Calculated properties

When the Ni-Al pair (Ni_i–Al_Si) in elemental silicon (Si) (charge 0, spin 1/2, about Cs symmetry, nucleus: Si with 4 Si at 2.34 to 2.45 Å and 1 Ni at 2.38 Å, 2.38 Å from the atom with the most spin, mean of 2 alike) is calculated with r²SCAN on HSE06 geometries (remark: the isotropic part lacks core polarization), the ²⁹Si isotropic hyperfine coupling constant is 11.8 MHz and the b(²⁹Si) (A∥ = a + 2b) is 1.29 MHz.